{"formula": "otherwise clean GaAs(001)-β2(2×4)", "case": "reaction C2H5* + H* → C2H6(g) (recombinative desorption) at a threefold atom at the trench's edge and the dimer atom that it bears (Ga-C2H5 and As-H), 2.55 nm² cell", "xc": "r²SCAN+rVV10", "remark": "the surface rearranged as it relaxed", "transition-state interatomic distance of the C–H bond made in the reaction [Å]": 1.62, "TS bond length of the Ga–C bond that is cleaved [Å]": 2.15, "TS bond length of the As–H bond that is cleaved [Å]": 1.81, "lower bound on the magnitude of the imaginary frequency at the transition state [cm⁻¹]": 1143}
{"formula": "mono-H-terminated diamond(111) (one H per top C)", "case": "etch step (*C)2CH2 + H(g) → (*C)CH3 + *C• (H• breaking the C-C back bond; once the site has reacted with 1 H2), A = 0.88 nm² per surface cell", "xc": "r²SCAN+rVV10", "r(C-H) at the TS, bond formed [Å]": 1.56, "C-C distance at the transition state, a bond that the reaction breaks [Å]": 1.89, "ν_imag of the transition state (lower bound) [cm⁻¹]": 1258}